crystal  symmetry  functional  shear modulus G [GPa]  modulus of elasticity [GPa]
HfTi3N5  Cm  r²SCAN  126  300
Zn4In2O7  P63/mmc  r²SCAN+rVV10  47  128
AgGeSbS3  P21/c  r²SCAN  11  29
CuAsSe2  Pnma, #62  r²SCAN+rVV10  23  59
BaW6Br3Cl11  P31c  r²SCAN  6  16
MgNb2N3  P63/mmc, #194  r²SCAN  176  430
LiIn2S4  Fd-3m, #227  r²SCAN+rVV10  14  39
ZnIr2Se4  Fd-3m, #227  r²SCAN+rVV10  44  116